Simulation summary

Q: What does r2SCAN give for Zr$_{4}$WZn$_{3}$ (110) (P4/mmm, No. 123) (film thickness 7.1 Å)?
A: The surface energy σ is 1.91 J/m².

Task: estimate the MS-B86bl result for Pt$_{2}$AuGa$_{2}$ (100) (P4/mbm, No. 127) (film thickness 3.7 Å) (remark: doubtful: it includes the strain energy of another functional's geometry).
Answer: surface energy σ 1.43 J/m²

Q: What does r2SCAN give for MoRuGe$_{4}$ (100) (P2$_{1}$/m, No. 11) (film thickness 12.6 Å)?
A: The surface energy σ is 1.22 J/m².

Q: What does PBEsol give for RbAgHgSe$_{2}$ (010) (C2/m, No. 12) (film thickness 4.4 Å)?
A: The surface energy σ is 0.21 J/m².